{"formula": "LaBrClI", "sg": "Pm, #6", "case": "1 + 1 superlattice", "xc": "PBEsol", "remark": "doubtful", "electron band mass [m_0]": 3.17}
{"formula": "LiNbFePb", "sg": "F-43m, #216", "xc": "r²SCAN", "electron band mass [m_0]": 0.49}
{"formula": "Li2LaBiSe4", "sg": "P2/m, #10", "xc": "PBEsol", "electron band mass [m_0]": 0.34}
{"formula": "AuInGeSe2S2", "sg": "C2, #5", "case": "1 + 1 superlattice", "xc": "r²SCAN", "electron band mass [m_0]": 0.14}
{"formula": "LaBr2I", "sg": "P21/m, #11", "xc": "r²SCAN", "remark": "doubtful", "electron band mass [m_0]": 6.27}
{"formula": "AlGaS2Te", "sg": "Imm2", "case": "1 + 1 superlattice", "xc": "TASK", "electron band mass [m_0]": 0.46}
{"formula": "Mg2GeSiN4", "sg": "I-4, #82", "xc": "WC", "electron band mass [m_0]": 0.47}
{"formula": "AgAuGa2S4", "sg": "P2221, #17", "case": "2 + 2 superlattice", "xc": "mTASK", "electron band mass [m_0]": 0.18}
{"formula": "SrY2Se2S2", "sg": "P2/m, #10", "case": "1 + 1 superlattice", "xc": "PBEsol", "remark": "doubtful", "electron band mass [m_0]": 0.41}
{"formula": "LaScAg2Cd2P4", "sg": "P3m1, #156", "case": "1 + 1 superlattice", "xc": "HSE06", "electron band mass [m_0]": 0.46}
{"formula": "rhombohedral potassium metaniobate", "xc": "SCAN", "electron band mass [m_0]": 0.95}
{"formula": "HfZrO4", "sg": "Pm", "case": "1 + 1 superlattice", "xc": "HLE17", "remark": "doubtful", "electron band mass [m_0]": 1.45}
{"formula": "InBiV2O8", "sg": "P2/c, #13", "case": "2 + 2 superlattice", "xc": "r²SCAN", "electron band mass [m_0]": 1.44}
{"formula": "ScSeF", "sg": "P4/nmm, #129", "xc": "mBJ", "electron band mass [m_0]": 0.58}
{"formula": "LiScS2", "sg": "P3m1", "xc": "AM05", "electron band mass [m_0]": 0.68}
{"formula": "Ca2MoSeO8", "sg": "P2/c, #13", "case": "2 + 2 superlattice", "xc": "SG4", "electron band mass [m_0]": 3.14}